PbFe4SbO8 (space group P1) was studied in r²SCAN, where its heat of formation equals -1.3 eV/atom. TiNI (space group P3m1, trigonal) was studied in r²SCAN+rVV10, where its computed direct band gap equals 0.90 eV. VF3 (space group Imma) was studied in r²SCAN+U+rVV10 fit to orders, where its width of the magnon spectrum from mapping the energies of magnetic orders onto a spin model equals 56 meV, its paramagnetic Curie temperature θp by total-energy mapping of magnetic orders equals 56 K and its spin-wave velocity vsw from exchange constants fitted to different magnetic orders equals 5.8 km/s. Within PBEsol+U+V, MgVO3 (space group I41/amd) (element: V) is found to have an average U value from linear response theory of 5.95 eV, an average intersite interaction V with the ligands from linear-response theory of 1.29 eV and a d-state share of the valence band edge calculated with PBEsol+U+V of 54 %. Within r²SCAN+rVV10, CsZr2O3N (space group P-1) is found to have an average volume per atom of 19 Å^3/atom. Within r²SCAN, MgTiF6 (space group R-3, rhombohedral) is found to have a calculated density of 2.93 g/cm^3, an energy above the convex hull of competing phases of -63 meV atom⁻¹ and a cohesion energy of 5.22 eV/atom. Within r²SCAN, CuRhTeSe3 (space group P2_1, monoclinic) is found to have a magnetization M of 0.0 μB per atom. CoGa2 (space group Cmmm, orthorhombic) was studied in GGA-PBE, where its computed bandgap equals 0.0 eV. Bi3O4Br2 (space group Cmmm, orthorhombic) was studied in HSE, where its computed direct band gap equals 1.28 eV. Within r²SCAN, Np2Pt3Si4 (space group Cmcm) is found to have a calculated density of 11.98 g/cm^3, an energy above the convex hull of competing phases of -16 meV atom⁻¹, a cohesion energy of 5.94 eV/atom and a DOS at EF of 0.44 per eV per atom. Within r²SCAN+U, Ca2FeSbO6 (space group R3, rhombohedral) is found to have a calculated density of 4.98 g/cm^3. Tl2LuYO4 (space group P3m1, trigonal) was studied in HSE06+D3, where its heat of formation equals -2.5 eV/atom.